At the r2SCAN+rVV10 level, the band of the O-H stretch of hydrogen-bonded OH bonded to Ru and Si (one mode per cell) at the reacting site before the step O-H* + O-Ru(C5H5)* → (O)2Ru* + CpH (earlier: RuCp2 binds at O-H and loses Cp as CpH) on a-SiO2 surface at a coverage of 4.1 OH/nm² (computational cell 1.5 nm² in area) (remark: not checked against measurements; one small patch, and a learned potential made the glass) shows an integrated IR absorption intensity per cell, polarised along the surface normal of 2.4 km/mol.